Task: estimate the PBE+D3(BJ) result for InGa3Se2S2 (P3m1) (-3% uniaxial strain along [1-100]).
Answer: lowest zone-center optical phonon frequency (negative if imaginary) 17.99 cm-1

Task: estimate the PBEsol result for Hg₂SeTe (P3m1, no. 156).
Answer: lowest zone-center optical phonon frequency (negative if imaginary) 18.55 cm-1

Q: What does PET-OMAD-S (machine-learned potential) give for a sheet of In2SeS?
A: The lowest zone-center optical phonon frequency (negative if imaginary) is 30.15 cm-1.

Task: estimate the PBEsol result for MnSe (P63/mmc) (-0.5% uniaxial strain along [0001]).
Answer: lowest zone-center optical phonon frequency (negative if imaginary) 95.91 cm-1

Task: estimate the GFN1-xTB (tight binding) result for Ge₅C₃ (P3m1, no. 156).
Answer: lowest zone-center optical phonon frequency (negative if imaginary) 46.08 cm-1

Task: estimate the PET-OMat-S (machine-learned potential) result for BaAl₄ (I4/mmm, no. 139) (4 GPa).
Answer: lowest zone-center optical phonon frequency (negative if imaginary) 86.84 cm-1

Q: What does PET-OMat-S (machine-learned potential) give for Pb3C2Ge (P63mc)?
A: The lowest zone-center optical phonon frequency (negative if imaginary) is 16.45 cm-1.

Q: What does PBEsol give for delta-tungsten mononitride (P6̄m2, no. 187) (+1% uniaxial deformation along [11̄00], cell otherwise fixed)?
A: The lowest zone-center optical phonon frequency (negative if imaginary) is 466.6 cm-1.

Q: What does PBE+D3(BJ) give for Sb2S3 (R-3m)?
A: The lowest zone-center optical phonon frequency (negative if imaginary) is 56.14 cm-1.

Task: estimate the LDA result for SiP₂O₇ (silicon diphosphate) (P6₃/m, no. 176).
Answer: lowest zone-center optical phonon frequency (negative if imaginary) 92.48 cm-1

Q: What does PBE+D3 give for A-type lutetium sesquioxide (P3̄m1, no. 164)?
A: The lowest zone-center optical phonon frequency (negative if imaginary) is 99.14 cm-1.

Q: What does r2SCAN+D3(BJ) give for anatase titanium(IV) oxide (+2% biaxial strain parallel to (001), zero out-of-plane strain)?
A: The lowest zone-center optical phonon frequency (negative if imaginary) is 77.57 cm-1, the average electronic part of the relative permittivity is 6.067, the orientationally averaged refractive index in the long-wavelength limit is 2.463 and the Δn (n_e − n_o) is -0.061.
In the lab, unstrained TiO2 (anatase, I41/amd) shows an electronic permittivity of 6.25 (single crystal, from square of refractive index), a refractive index of 2.52 and a size of the birefringence of 0.073 (at 589 nm).

Task: estimate the PET-OMAD-S (machine-learned potential) result for LaAlP₂ (P3m1, no. 156).
Answer: lowest zone-center optical phonon frequency (negative if imaginary) -33.44 cm-1

Task: estimate the PET-MAD-S 1.6+D3(BJ) (machine-learned potential) result for InBNP (P3m1, no. 156) (biaxial ε_∥ = -2.4%, (0001) plane).
Answer: lowest zone-center optical phonon frequency (negative if imaginary) 133.1 cm-1

Task: estimate the PET-OMAD-S (machine-learned potential) result for a sheet of MoSSe (-1% biaxial strain in its plane).
Answer: lowest zone-center optical phonon frequency (negative if imaginary) 202.7 cm-1

Q: What does r²SCAN give for alpha-dilithium oxide (biaxial ε_∥ = -1%, (111) plane)?
A: The lowest zone-center optical phonon frequency (negative if imaginary) is 460.0 cm-1.